Relaxed structures from a DFT study of Ta at the coincidence interface of Ru(0001) with two sheets of graphene

They can include metastable forms and reference structures, such as a clean host or a free molecule. Learned potentials proposed many of the starting structures, and made any amorphous part.

A periodic cell (Ru95Ta), relaxed in r2SCAN+rVV10:
96
Lattice="10.7872 0 0 -5.3936 9.342 0 0 0 12.7525" pbc="T T T"
Ta -0.003 1.557 1.062
Ru 2.728 1.565 1.061
Ru 5.391 1.551 1.062
Ru 8.055 1.565 1.062
Ru -1.375 3.915 1.061
Ru 1.371 3.916 1.061
Ru 4.039 3.889 1.061
Ru 6.744 3.889 1.062
Ru -2.695 6.23 1.061
Ru -0.002 6.222 1.061
Ru 2.69 6.23 1.061
Ru 5.392 6.232 1.061
Ru -4.039 8.53 1.061
Ru 4.035 8.53 1.062
Ru -1.354 8.565 1.062
Ru 1.35 8.565 1.061
Ru 1.365 0.767 3.212
Ru 4.044 0.779 3.194
Ru 6.74 0.779 3.194
Ru 9.418 0.767 3.212
Ru -0.002 3.136 3.212
Ru 2.69 3.112 3.187
Ru 5.391 3.113 3.186
Ru 8.092 3.111 3.187
Ru -1.351 5.45 3.194
Ru 1.346 5.45 3.193
Ru 4.043 5.45 3.186
Ru 6.74 5.45 3.186
Ru -2.699 7.784 3.193
Ru -0.003 7.785 3.187
Ru 2.695 7.785 3.194
Ru 5.392 7.789 3.188
Ru -0.002 1.557 5.306
Ru 2.701 1.564 5.324
Ru 5.392 1.558 5.315
Ru 8.082 1.564 5.324
Ru -1.36 3.893 5.323
Ru 1.356 3.893 5.324
Ru 4.043 3.892 5.311
Ru 6.74 3.892 5.31
Ru -2.7 6.227 5.315
Ru -0.002 6.229 5.314
Ru 2.696 6.227 5.315
Ru 5.392 6.228 5.311
Ru -4.051 8.554 5.324
Ru -1.35 8.562 5.313
Ru 1.345 8.562 5.314
Ru 4.047 8.554 5.324
Ru 1.346 0.779 7.437
Ru 4.047 0.777 7.437
Ru 6.736 0.777 7.438
Ru 9.437 0.778 7.437
Ru -0.002 3.114 7.437
Ru 2.694 3.114 7.438
Ru 5.392 3.115 7.437
Ru 8.088 3.114 7.437
Ru 4.044 5.449 7.437
Ru 6.739 5.449 7.437
Ru -1.351 5.453 7.437
Ru 1.347 5.453 7.438
Ru -2.695 7.783 7.437
Ru -0.003 7.785 7.438
Ru 2.691 7.783 7.437
Ru 5.391 7.784 7.437
Ru -0.002 1.557 9.569
Ru 2.701 1.564 9.551
Ru 5.391 1.558 9.56
Ru 8.082 1.564 9.551
Ru -1.36 3.893 9.552
Ru 1.356 3.893 9.552
Ru 4.043 3.891 9.565
Ru 6.74 3.892 9.565
Ru -2.7 6.227 9.56
Ru -0.002 6.229 9.562
Ru 2.696 6.227 9.56
Ru 5.392 6.227 9.564
Ru -4.051 8.554 9.551
Ru -1.349 8.562 9.562
Ru 1.345 8.562 9.562
Ru 4.047 8.554 9.551
Ru 1.365 0.767 11.662
Ru 4.044 0.779 11.681
Ru 6.739 0.779 11.681
Ru 9.418 0.767 11.662
Ru -0.003 3.136 11.663
Ru 2.69 3.111 11.688
Ru 5.391 3.113 11.689
Ru 8.092 3.111 11.688
Ru -1.351 5.45 11.681
Ru 1.347 5.449 11.681
Ru 4.043 5.45 11.688
Ru 6.74 5.45 11.689
Ru -2.699 7.784 11.681
Ru -0.002 7.785 11.688
Ru 2.695 7.785 11.681
Ru 5.391 7.789 11.687

A periodic cell (Ru96Ta), relaxed in r2SCAN+rVV10:
97
Lattice="10.7872 0 0 -5.3936 9.342 0 0 0 12.7525" pbc="T T T"
Ru -0.101 1.715 1.115
Ru 5.336 1.707 1.132
Ru 8.014 1.705 1.096
Ru -1.46 4.037 1.109
Ru 6.65 4.031 1.107
Ru -2.788 6.366 1.093
Ru -0.099 6.382 1.121
Ru 2.608 6.374 1.108
Ru 5.31 6.377 1.109
Ru -4.124 8.702 1.111
Ru -1.442 8.682 1.144
Ru 1.272 8.7 1.095
Ru 3.956 8.709 1.083
Ru 2.639 1.693 1.152
Ru 4.045 4.074 1.199
Ru 1.109 4.085 1.252
Ru 1.255 0.921 3.203
Ru 3.969 0.912 3.236
Ru 6.667 0.911 3.216
Ru 9.33 0.907 3.21
Ru 2.601 3.269 3.241
Ru 5.319 3.256 3.249
Ru 7.995 3.261 3.221
Ru -1.449 5.598 3.226
Ru 1.253 5.62 3.248
Ru 3.956 5.61 3.236
Ru 6.658 5.593 3.217
Ru -2.782 7.919 3.218
Ru -0.079 7.923 3.218
Ru 2.606 7.926 3.215
Ru 5.289 7.928 3.21
Ru -0.123 3.268 3.256
Ru -0.162 1.737 5.253
Ru 2.612 1.69 5.329
Ru 5.333 1.709 5.298
Ru 7.992 1.7 5.323
Ru -1.45 4.049 5.345
Ru 1.257 4.03 5.344
Ru 3.959 4.028 5.339
Ru 6.666 4.043 5.342
Ru -2.783 6.375 5.339
Ru -0.093 6.362 5.349
Ru 2.596 6.376 5.339
Ru 5.312 6.368 5.329
Ru -4.139 8.652 5.282
Ru -1.431 8.678 5.316
Ru 1.265 8.699 5.338
Ru 3.945 8.699 5.319
Ru 1.016 0.863 7.193
Ru 4.125 0.868 7.338
Ru 6.67 0.922 7.441
Ru 9.315 0.911 7.435
Ru 5.344 3.234 7.428
Ru 2.611 3.268 7.434
Ru 3.953 5.625 7.391
Ru 5.288 7.911 7.427
Ru 8.015 3.249 7.462
Ru -0.082 3.256 7.451
Ru -1.439 5.596 7.472
Ru 1.272 5.573 7.465
Ru 6.669 5.606 7.46
Ru -2.78 7.932 7.457
Ru -0.068 7.902 7.452
Ru 2.611 7.922 7.465
Ru 2.413 1.106 8.964
Ru 4.126 4.218 9.412
Ru -0.124 1.713 9.568
Ru 5.411 1.658 9.575
Ru 8.021 1.687 9.589
Ru -1.406 4.018 9.586
Ru 1.237 4.042 9.566
Ru 6.693 4.036 9.576
Ru -2.772 6.356 9.596
Ru -0.06 6.35 9.582
Ru 2.632 6.35 9.585
Ru 5.302 6.39 9.585
Ru -1.353 8.643 9.603
Ru 1.264 8.703 9.592
Ru 3.987 8.697 9.601
Ru -4.206 8.552 9.666
Ru 3.143 2.432 10.452
Ta 1.281 0.932 11.715
Ru 6.701 0.913 11.735
Ru 9.355 0.919 11.72
Ru -0.106 3.296 11.731
Ru 5.345 3.261 11.729
Ru 8.004 3.258 11.715
Ru -1.426 5.588 11.717
Ru 1.22 5.64 11.718
Ru 3.993 5.607 11.729
Ru 6.648 5.582 11.722
Ru -2.734 7.904 11.738
Ru -0.08 7.901 11.738
Ru 2.623 7.925 11.72
Ru 5.285 7.905 11.757
Ru 4.124 0.784 11.857
Ru 2.496 3.599 12.163

A periodic cell (Ru96), relaxed in r2SCAN+rVV10:
96
Lattice="10.7872 0 0 -5.3936 9.342 0 0 0 12.7525" pbc="T T T"
Ru -0.066 1.709 1.074
Ru 2.631 1.709 1.074
Ru 5.328 1.709 1.074
Ru 8.024 1.709 1.074
Ru -1.414 4.044 1.074
Ru 1.282 4.044 1.074
Ru 3.979 4.044 1.074
Ru 6.676 4.044 1.074
Ru -2.763 6.38 1.074
Ru -0.066 6.38 1.074
Ru 2.631 6.38 1.074
Ru 5.328 6.38 1.074
Ru -4.111 8.715 1.074
Ru -1.414 8.715 1.074
Ru 1.282 8.715 1.074
Ru 3.979 8.715 1.074
Ru 1.282 0.931 3.199
Ru 3.979 0.931 3.199
Ru 6.676 0.931 3.199
Ru 9.373 0.931 3.199
Ru -0.066 3.266 3.199
Ru 2.631 3.267 3.199
Ru 5.327 3.266 3.199
Ru 8.024 3.266 3.199
Ru -1.415 5.602 3.199
Ru 1.282 5.602 3.199
Ru 3.979 5.602 3.199
Ru 6.676 5.602 3.199
Ru -2.763 7.937 3.199
Ru -0.066 7.938 3.199
Ru 2.631 7.937 3.199
Ru 5.327 7.938 3.199
Ru -0.066 1.709 5.325
Ru 2.631 1.709 5.325
Ru 5.328 1.709 5.325
Ru 8.024 1.709 5.325
Ru -1.414 4.044 5.325
Ru 1.282 4.044 5.325
Ru 3.979 4.044 5.325
Ru 6.676 4.044 5.325
Ru -2.763 6.38 5.325
Ru -0.066 6.38 5.325
Ru 2.631 6.38 5.325
Ru 5.328 6.38 5.325
Ru -4.111 8.715 5.325
Ru -1.414 8.715 5.325
Ru 1.282 8.715 5.325
Ru 3.979 8.716 5.325
Ru 3.979 0.931 7.45
Ru 9.373 0.931 7.45
Ru 1.282 5.602 7.45
Ru 3.979 5.602 7.45
Ru 6.676 5.602 7.45
Ru 1.282 0.931 7.45
Ru 6.676 0.931 7.45
Ru -0.066 3.266 7.45
Ru 2.63 3.267 7.45
Ru 5.327 3.266 7.45
Ru 8.024 3.267 7.45
Ru -1.415 5.602 7.45
Ru -2.763 7.937 7.45
Ru -0.066 7.938 7.45
Ru 2.631 7.937 7.45
Ru 5.327 7.938 7.45
Ru -0.066 1.709 9.576
Ru 2.631 1.709 9.575
Ru 5.328 1.709 9.576
Ru 8.024 1.709 9.576
Ru -1.414 4.044 9.575
Ru 1.282 4.044 9.576
Ru 3.979 4.044 9.575
Ru 6.676 4.044 9.576
Ru -2.763 6.38 9.576
Ru -0.066 6.38 9.576
Ru 2.631 6.38 9.576
Ru 5.328 6.38 9.576
Ru -4.111 8.715 9.575
Ru -1.414 8.715 9.576
Ru 1.282 8.715 9.575
Ru 3.979 8.715 9.576
Ru 1.282 0.931 11.701
Ru 3.979 0.931 11.701
Ru 6.676 0.931 11.701
Ru 9.373 0.931 11.701
Ru -0.066 3.266 11.701
Ru 2.63 3.267 11.701
Ru 5.327 3.266 11.701
Ru 8.024 3.267 11.701
Ru -1.415 5.602 11.701
Ru 1.282 5.602 11.701
Ru 3.979 5.602 11.701
Ru 6.676 5.602 11.701
Ru -2.763 7.937 11.701
Ru -0.066 7.938 11.701
Ru 2.631 7.937 11.701
Ru 5.327 7.937 11.701

A periodic cell (C64Ru90Ta), relaxed in r2SCAN+rVV10 with the first 45 atoms held:
155
Lattice="9.4387 2.3355 0 -6.7419 7.0064 0 -5.3935 1.557 21.6788" pbc="T T T"
C 0.652 2.34 15.32
C -6.762 7.011 15.32
C -4.403 7.597 15.32
C -5.752 7.985 15.275
C -1.706 1.754 15.358
C -3.054 2.145 15.386
C -0.696 2.728 15.373
C 3.01 2.925 15.358
C 1.661 3.314 15.373
C -3.391 3.509 15.397
C 5.372 3.507 15.397
C -4.739 3.899 15.386
C 4.023 3.898 15.386
C -5.076 5.262 15.358
C 3.686 5.261 15.397
C -6.424 5.65 15.373
C -4.065 6.236 15.373
C -8.11 7.398 15.373
C -3.393 8.57 15.373
C -1.033 4.089 15.487
C -2.381 4.481 15.474
C 1.326 4.673 15.488
C 2.339 5.649 15.474
C -2.72 5.847 15.488
C 2.005 7.013 15.487
C -2.046 8.182 15.487
C 0.319 8.764 15.488
C -1.033 9.153 15.474
C -0.021 5.062 15.56
C -0.358 6.428 15.624
C -1.71 6.819 15.56
C 0.657 7.403 15.56
Ru -3.054 1.765 18.671
Ru -7.096 4.091 18.667
Ru -4.411 4.089 18.671
Ru -1.71 4.089 18.667
Ru 1.001 4.087 18.668
Ru 3.694 4.088 18.671
Ru -8.449 6.44 18.668
Ru -5.756 6.429 18.675
Ru -3.065 6.421 18.668
Ru -0.358 6.428 18.653
Ru -7.097 8.766 18.675
Ru -4.402 8.759 18.675
Ru -1.707 8.768 18.667
Ru -0.353 0.201 1.166
Ru -1.703 2.538 1.164
Ru 0.995 2.537 1.168
Ru 3.692 2.538 1.167
Ru 6.387 2.538 1.165
Ru -3.051 4.871 1.175
Ru -0.356 4.872 1.168
Ru 2.345 4.872 1.164
Ru 5.039 4.873 1.161
Ru -4.397 7.208 1.166
Ru -1.702 7.209 1.167
Ru 0.995 7.206 1.165
Ru 3.693 7.205 1.167
Ru 0.999 0.981 3.3
Ru -3.049 3.318 3.302
Ru -0.352 3.315 3.301
Ru 2.347 3.317 3.298
Ru 5.042 3.316 3.298
Ru 7.74 3.314 3.294
Ru -1.7 5.648 3.3
Ru 1.001 5.65 3.296
Ru -4.392 5.651 3.3
Ru 3.697 5.651 3.304
Ru -3.049 7.986 3.302
Ru -0.35 7.989 3.295
Ru 2.346 7.984 3.295
Ru -1.692 2.535 5.42
Ru 0.999 2.541 5.435
Ru 3.694 2.535 5.44
Ru 6.395 2.543 5.427
Ru -0.343 4.862 5.427
Ru 2.358 4.871 5.439
Ru 5.038 4.873 5.434
Ru -7.089 7.204 5.423
Ru -4.387 7.207 5.426
Ru -1.703 7.217 5.424
Ru 0.999 7.205 5.423
Ru 3.699 7.195 5.431
Ru -3.047 4.87 5.454
Ru -5.738 7.987 7.533
Ru 2.354 7.976 7.549
Ru -1.691 0.971 7.552
Ru -3.034 3.324 7.577
Ru -0.36 3.314 7.562
Ru 2.345 3.313 7.569
Ru 5.044 3.301 7.558
Ru -4.378 5.646 7.579
Ru -1.697 5.649 7.567
Ru 1.008 5.647 7.563
Ru 3.699 5.663 7.577
Ru -3.041 7.984 7.569
Ru -0.34 7.99 7.563
Ru -1.688 2.492 9.634
Ru 0.965 2.539 9.619
Ru -0.322 4.866 9.593
Ru 2.348 4.857 9.63
Ru 5.025 4.858 9.602
Ru -7.065 7.179 9.58
Ru -1.669 7.238 9.59
Ru 0.991 7.176 9.583
Ru -4.387 7.258 9.624
Ru -0.338 9.557 9.61
Ru 3.727 2.526 9.658
Ru -5.774 4.849 9.677
Ta -3.047 4.877 9.764
C -4.458 2.603 11.835
C -5.472 6.686 11.841
C -6.845 7.07 11.825
C -7.16 8.452 11.829
C -4.798 9.022 11.843
C -1.766 1.841 11.872
C 0.599 2.436 11.881
C 2.959 2.987 11.851
C 5.316 3.56 11.876
C -6.171 4.364 11.928
C 2.591 4.372 11.915
C -5.13 5.318 11.909
C 3.614 5.329 11.871
C -4.439 7.642 11.88
C -9.523 7.831 11.927
C -2.438 9.577 11.93
C -2.086 3.203 12.073
C -3.442 3.582 12.056
C -3.774 4.934 12.143
C 0.264 3.787 12.223
C -7.851 6.103 12.151
C 1.92 7.086 12.2
C -3.102 7.259 12.212
C -2.098 8.225 12.243
C 0.247 8.823 12.236
C -1.076 4.166 12.343
C 1.266 4.756 12.268
C -2.767 5.904 12.356
C 0.934 6.11 12.445
C -1.421 5.519 12.53
C -0.756 7.857 12.45
C -0.413 6.497 12.59
Ru -4.402 2.536 20.717
Ru -1.705 2.539 20.714
Ru -5.752 4.869 20.714
Ru -3.053 4.87 20.711
Ru -0.356 4.873 20.707
Ru 2.342 4.871 20.712
Ru -9.794 7.207 20.712
Ru -7.103 7.206 20.711
Ru -4.4 7.205 20.714
Ru -1.703 7.206 20.707
Ru 0.991 7.209 20.707
Ru -5.748 9.545 20.714
Ru -3.05 9.541 20.714

A periodic cell (C64Ru90Ta), relaxed in r2SCAN+rVV10 with the first 45 atoms held:
155
Lattice="9.4387 2.3355 0 -6.7419 7.0064 0 -5.3935 1.557 21.6788" pbc="T T T"
C 0.652 2.34 15.32
C -6.762 7.011 15.32
C -4.403 7.597 15.32
C -5.752 7.985 15.275
C -1.706 1.754 15.358
C -3.054 2.145 15.386
C -0.696 2.728 15.373
C 3.01 2.925 15.358
C 1.661 3.314 15.373
C -3.391 3.509 15.397
C 5.372 3.507 15.397
C -4.739 3.899 15.386
C 4.023 3.898 15.386
C -5.076 5.262 15.358
C 3.686 5.261 15.397
C -6.424 5.65 15.373
C -4.065 6.236 15.373
C -8.11 7.398 15.373
C -3.393 8.57 15.373
C -1.033 4.089 15.487
C -2.381 4.481 15.474
C 1.326 4.673 15.488
C 2.339 5.649 15.474
C -2.72 5.847 15.488
C 2.005 7.013 15.487
C -2.046 8.182 15.487
C 0.319 8.764 15.488
C -1.033 9.153 15.474
C -0.021 5.062 15.56
C -0.358 6.428 15.624
C -1.71 6.819 15.56
C 0.657 7.403 15.56
Ru -3.054 1.765 18.671
Ru -7.096 4.091 18.667
Ru -4.411 4.089 18.671
Ru -1.71 4.089 18.667
Ru 1.001 4.087 18.668
Ru 3.694 4.088 18.671
Ru -8.449 6.44 18.668
Ru -5.756 6.429 18.675
Ru -3.065 6.421 18.668
Ru -0.358 6.428 18.653
Ru -7.097 8.766 18.675
Ru -4.402 8.759 18.675
Ru -1.707 8.768 18.667
Ru -0.357 0.203 1.165
Ru -1.707 2.538 1.174
Ru 0.989 2.537 1.167
Ru 3.688 2.539 1.166
Ru 6.383 2.539 1.163
Ru -3.054 4.872 1.163
Ru -0.36 4.874 1.166
Ru 2.34 4.874 1.161
Ru 5.036 4.872 1.157
Ru -4.402 7.21 1.165
Ru -1.706 7.21 1.165
Ru 0.991 7.207 1.165
Ru 3.688 7.207 1.165
Ru 0.99 0.983 3.303
Ru -3.054 3.316 3.3
Ru -0.359 3.315 3.299
Ru 2.341 3.318 3.292
Ru 5.038 3.318 3.301
Ru 7.73 3.318 3.298
Ru 3.687 5.65 3.295
Ru -4.402 5.653 3.291
Ru -1.707 5.65 3.298
Ru 0.993 5.654 3.295
Ru -3.055 7.99 3.299
Ru -0.359 7.987 3.294
Ru 2.343 7.986 3.293
Ru -1.709 2.538 5.447
Ru 0.997 2.532 5.425
Ru 3.692 2.543 5.439
Ru 6.376 2.542 5.43
Ru -3.049 4.88 5.424
Ru -0.363 4.882 5.421
Ru 2.339 4.869 5.427
Ru 5.032 4.862 5.426
Ru -7.095 7.21 5.419
Ru -4.407 7.21 5.43
Ru -1.71 7.207 5.431
Ru 0.993 7.215 5.422
Ru 3.693 7.201 5.43
Ru -4.405 5.653 7.547
Ru -5.757 7.988 7.547
Ru 2.346 7.972 7.543
Ru -1.705 0.984 7.566
Ru -3.047 3.316 7.558
Ru -0.361 3.308 7.554
Ru 2.335 3.31 7.56
Ru 5.041 3.307 7.574
Ru -1.707 5.644 7.577
Ru 0.999 5.654 7.559
Ru 3.682 5.653 7.557
Ru -3.054 7.992 7.559
Ru -0.359 7.985 7.569
Ru 0.988 2.515 9.635
Ru 2.324 4.835 9.614
Ru -3.069 4.907 9.629
Ru -0.351 4.913 9.582
Ru 5.019 4.863 9.596
Ru -7.078 7.151 9.598
Ru -4.404 7.224 9.596
Ru -1.691 7.194 9.588
Ru 0.984 7.202 9.584
Ru -0.359 9.531 9.64
Ta -1.701 2.55 9.729
Ru 3.711 2.538 9.661
Ru -5.74 4.847 9.65
C -4.454 2.509 11.811
C 2.962 2.901 11.85
C -5.129 5.228 11.832
C -5.471 6.595 11.8
C -6.846 6.978 11.837
C -4.434 7.552 11.838
C -4.798 8.935 11.832
C 0.6 2.347 11.922
C 5.323 3.464 11.904
C -6.165 4.274 11.933
C 2.596 4.285 11.947
C 3.617 5.24 11.881
C -7.162 8.357 11.921
C -2.434 9.487 11.941
C -3.421 3.488 11.95
C -3.746 4.854 11.955
C -9.518 7.74 12.006
C -1.758 1.733 12.066
C -2.082 3.098 12.159
C -7.847 6.005 12.165
C 1.928 6.989 12.223
C -3.099 7.167 12.191
C -2.097 8.132 12.245
C 0.274 3.693 12.291
C 1.274 4.662 12.317
C -2.758 5.813 12.29
C 0.251 8.722 12.266
C -1.071 4.073 12.373
C -1.421 5.428 12.513
C 0.941 6.018 12.478
C -0.755 7.76 12.456
C -0.41 6.403 12.593
Ru -4.404 2.536 20.716
Ru -1.707 2.54 20.713
Ru -5.756 4.869 20.713
Ru -3.055 4.87 20.71
Ru -0.358 4.873 20.706
Ru 2.34 4.874 20.711
Ru -9.798 7.208 20.711
Ru -7.103 7.207 20.713
Ru -4.402 7.205 20.713
Ru -1.705 7.206 20.706
Ru 0.99 7.206 20.706
Ru -5.75 9.544 20.712
Ru -3.052 9.541 20.713

A periodic cell (C64Ru90Ta), relaxed in r2SCAN+rVV10 with the first 45 atoms held:
155
Lattice="9.4387 2.3355 0 -6.7419 7.0064 0 -5.3935 1.557 21.6788" pbc="T T T"
C 0.652 2.34 15.32
C -6.762 7.011 15.32
C -4.403 7.597 15.32
C -5.752 7.985 15.275
C -1.706 1.754 15.358
C -3.054 2.145 15.386
C -0.696 2.728 15.373
C 3.01 2.925 15.358
C 1.661 3.314 15.373
C -3.391 3.509 15.397
C 5.372 3.507 15.397
C -4.739 3.899 15.386
C 4.023 3.898 15.386
C -5.076 5.262 15.358
C 3.686 5.261 15.397
C -6.424 5.65 15.373
C -4.065 6.236 15.373
C -8.11 7.398 15.373
C -3.393 8.57 15.373
C -1.033 4.089 15.487
C -2.381 4.481 15.474
C 1.326 4.673 15.488
C 2.339 5.649 15.474
C -2.72 5.847 15.488
C 2.005 7.013 15.487
C -2.046 8.182 15.487
C 0.319 8.764 15.488
C -1.033 9.153 15.474
C -0.021 5.062 15.56
C -0.358 6.428 15.624
C -1.71 6.819 15.56
C 0.657 7.403 15.56
Ru -3.054 1.765 18.671
Ru -7.096 4.091 18.667
Ru -4.411 4.089 18.671
Ru -1.71 4.089 18.667
Ru 1.001 4.087 18.668
Ru 3.694 4.088 18.671
Ru -8.449 6.44 18.668
Ru -5.756 6.429 18.675
Ru -3.065 6.421 18.668
Ru -0.358 6.428 18.653
Ru -7.097 8.766 18.675
Ru -4.402 8.759 18.675
Ru -1.707 8.768 18.667
Ru -0.357 0.202 1.173
Ru -1.706 2.539 1.169
Ru 0.992 2.539 1.169
Ru 3.691 2.539 1.172
Ru 6.385 2.538 1.169
Ru -3.051 4.871 1.167
Ru -0.356 4.873 1.187
Ru 2.34 4.872 1.168
Ru 5.038 4.873 1.165
Ru -4.401 7.209 1.17
Ru -1.702 7.209 1.168
Ru 0.992 7.207 1.168
Ru 3.691 7.207 1.171
Ru 0.995 0.982 3.307
Ru -3.049 3.317 3.319
Ru -0.357 3.319 3.308
Ru 2.34 3.318 3.313
Ru 5.039 3.317 3.308
Ru 7.733 3.317 3.303
Ru -4.398 5.649 3.3
Ru 0.993 5.649 3.305
Ru 3.692 5.649 3.305
Ru -1.699 5.651 3.305
Ru -3.051 7.99 3.303
Ru -0.355 7.986 3.318
Ru 2.342 7.988 3.302
Ru -1.704 2.541 5.445
Ru 0.993 2.541 5.437
Ru 3.687 2.542 5.446
Ru 6.386 2.538 5.444
Ru -3.05 4.871 5.439
Ru 2.344 4.868 5.44
Ru 5.044 4.873 5.443
Ru -7.1 7.213 5.432
Ru -4.395 7.204 5.429
Ru -1.699 7.205 5.437
Ru 0.994 7.208 5.433
Ru 3.69 7.204 5.43
Ru -0.352 4.873 5.472
Ru -5.75 7.979 7.544
Ru -1.701 0.981 7.569
Ru -3.032 3.327 7.576
Ru -0.366 3.348 7.594
Ru 2.331 3.315 7.573
Ru 5.035 3.307 7.567
Ru -1.675 5.641 7.6
Ru 0.984 5.634 7.593
Ru -4.405 5.654 7.559
Ru 3.686 5.656 7.564
Ru -3.048 7.988 7.551
Ru -0.352 7.975 7.585
Ru 2.352 7.984 7.552
Ru 0.967 2.513 9.614
Ru 2.375 4.823 9.641
Ru -5.743 4.855 9.637
Ru -3.081 4.88 9.624
Ru 5.044 4.88 9.586
Ru -7.101 7.193 9.62
Ru -4.382 7.222 9.586
Ru -1.696 7.233 9.599
Ru 1.003 7.221 9.595
Ru -0.338 9.539 9.623
Ru -1.741 2.543 9.662
Ru 3.694 2.512 9.661
Ta -0.309 4.922 10.14
C 2.933 2.812 11.844
C 4.946 4.758 11.807
C -5.506 6.504 11.825
C -4.47 7.465 11.831
C -7.185 8.257 11.837
C -4.823 8.844 11.824
C -1.795 1.642 11.87
C 0.576 2.244 11.855
C -3.473 3.397 11.904
C 5.289 3.378 11.87
C 2.57 4.194 11.909
C -5.173 5.14 11.87
C 3.581 5.155 11.884
C -6.874 6.888 11.868
C -2.467 9.404 11.933
C -0.113 9.982 11.934
C -2.116 3.004 11.957
C -3.798 4.759 11.954
C 3.238 6.521 11.967
C -3.134 7.078 12.145
C 0.233 3.594 12.176
C -1.112 3.973 12.249
C 1.232 4.575 12.197
C -2.806 5.723 12.214
C -7.881 5.922 12.177
C 1.898 6.908 12.217
C -2.128 8.046 12.202
C 0.218 8.64 12.258
C -1.458 5.331 12.39
C 0.897 5.931 12.379
C -0.79 7.682 12.421
C -0.451 6.314 12.491
Ru -4.402 2.535 20.721
Ru -1.707 2.54 20.717
Ru -5.753 4.872 20.714
Ru -3.054 4.87 20.715
Ru -0.357 4.873 20.709
Ru 2.341 4.871 20.713
Ru -9.797 7.208 20.715
Ru -7.099 7.205 20.712
Ru -4.404 7.203 20.711
Ru -1.703 7.206 20.71
Ru 0.99 7.207 20.711
Ru -5.749 9.544 20.717
Ru -3.05 9.542 20.716

A periodic cell (C64Ru90Ta), relaxed in r2SCAN+rVV10 with the first 45 atoms held:
155
Lattice="9.4387 2.3355 0 -6.7419 7.0064 0 -5.3935 1.557 21.6788" pbc="T T T"
C 0.652 2.34 15.32
C -6.762 7.011 15.32
C -4.403 7.597 15.32
C -5.752 7.985 15.275
C -1.706 1.754 15.358
C -3.054 2.145 15.386
C -0.696 2.728 15.373
C 3.01 2.925 15.358
C 1.661 3.314 15.373
C -3.391 3.509 15.397
C 5.372 3.507 15.397
C -4.739 3.899 15.386
C 4.023 3.898 15.386
C -5.076 5.262 15.358
C 3.686 5.261 15.397
C -6.424 5.65 15.373
C -4.065 6.236 15.373
C -8.11 7.398 15.373
C -3.393 8.57 15.373
C -1.033 4.089 15.487
C -2.381 4.481 15.474
C 1.326 4.673 15.488
C 2.339 5.649 15.474
C -2.72 5.847 15.488
C 2.005 7.013 15.487
C -2.046 8.182 15.487
C 0.319 8.764 15.488
C -1.033 9.153 15.474
C -0.021 5.062 15.56
C -0.358 6.428 15.624
C -1.71 6.819 15.56
C 0.657 7.403 15.56
Ru -3.054 1.765 18.671
Ru -7.096 4.091 18.667
Ru -4.411 4.089 18.671
Ru -1.71 4.089 18.667
Ru 1.001 4.087 18.668
Ru 3.694 4.088 18.671
Ru -8.449 6.44 18.668
Ru -5.756 6.429 18.675
Ru -3.065 6.421 18.668
Ru -0.358 6.428 18.653
Ru -7.097 8.766 18.675
Ru -4.402 8.759 18.675
Ru -1.707 8.768 18.667
Ru -0.357 0.201 1.168
Ru -1.707 2.536 1.169
Ru 0.991 2.536 1.168
Ru 3.688 2.538 1.168
Ru 6.385 2.538 1.165
Ru -3.056 4.871 1.166
Ru -0.359 4.872 1.166
Ru 2.341 4.871 1.165
Ru 5.036 4.872 1.165
Ru -4.403 7.207 1.168
Ru -1.704 7.209 1.166
Ru 0.992 7.206 1.166
Ru 3.689 7.207 1.169
Ru 0.992 0.979 3.308
Ru -3.055 3.313 3.304
Ru -0.356 3.313 3.297
Ru 2.342 3.317 3.298
Ru 5.037 3.317 3.304
Ru 7.732 3.315 3.299
Ru -4.401 5.648 3.299
Ru 0.991 5.65 3.296
Ru 3.691 5.649 3.304
Ru -1.704 5.651 3.296
Ru -3.055 7.986 3.298
Ru -0.356 7.984 3.296
Ru 2.341 7.987 3.297
Ru -1.703 2.525 5.433
Ru 0.998 2.539 5.436
Ru 3.678 2.539 5.433
Ru 6.397 2.538 5.428
Ru -3.061 4.88 5.428
Ru -0.361 4.867 5.427
Ru 2.337 4.859 5.428
Ru 5.037 4.871 5.448
Ru -7.105 7.21 5.435
Ru -4.402 7.199 5.436
Ru -1.705 7.212 5.427
Ru 0.998 7.204 5.427
Ru 3.697 7.213 5.433
Ru -5.749 7.983 7.547
Ru -1.712 0.977 7.574
Ru -3.042 3.322 7.559
Ru -0.361 3.308 7.557
Ru 2.344 3.32 7.573
Ru 5.04 3.299 7.559
Ru -4.398 5.641 7.573
Ru 0.989 5.644 7.571
Ru -1.705 5.654 7.57
Ru 3.676 5.653 7.56
Ru -3.054 7.99 7.556
Ru -0.35 7.982 7.57
Ru 2.348 7.982 7.556
Ru 0.973 2.541 9.608
Ru 2.305 4.842 9.644
Ru -3.056 4.913 9.642
Ru -0.374 4.869 9.581
Ta 5.038 4.869 9.638
Ru -7.095 7.183 9.608
Ru -4.384 7.217 9.605
Ru -1.694 7.222 9.582
Ru 1.003 7.188 9.581
Ru -0.316 9.523 9.644
Ru -1.694 2.537 9.689
Ru 3.686 2.522 9.69
Ru -5.755 4.876 9.69
C -5.414 6.607 11.841
C -7.095 8.363 11.841
C -4.734 8.941 11.84
C -1.703 1.746 11.877
C 0.663 2.355 11.866
C 3.02 2.909 11.874
C -3.377 3.501 11.943
C 5.377 3.48 11.932
C -5.077 5.243 11.881
C 3.679 5.252 11.941
C -6.786 6.987 11.866
C -4.378 7.562 11.861
C -4.399 2.521 11.959
C -2.013 3.116 11.979
C -6.109 4.29 11.981
C 2.654 4.294 11.956
C -3.695 4.867 11.958
C -9.461 7.743 11.951
C -2.379 9.498 11.969
C 0.328 3.705 12.207
C -7.788 6.022 12.204
C -3.039 7.177 12.196
C -1.011 4.088 12.267
C 1.328 4.676 12.282
C -2.699 5.824 12.274
C 1.988 7.006 12.267
C -2.038 8.143 12.255
C 0.309 8.738 12.277
C -1.361 5.436 12.475
C 0.996 6.029 12.479
C -0.696 7.774 12.472
C -0.354 6.413 12.589
Ru -4.403 2.535 20.717
Ru -1.706 2.539 20.714
Ru -5.754 4.869 20.714
Ru -3.054 4.87 20.711
Ru -0.358 4.874 20.707
Ru 2.34 4.872 20.711
Ru -9.798 7.207 20.711
Ru -7.102 7.206 20.714
Ru -4.401 7.204 20.714
Ru -1.704 7.205 20.707
Ru 0.988 7.205 20.707
Ru -5.75 9.544 20.714
Ru -3.051 9.54 20.714
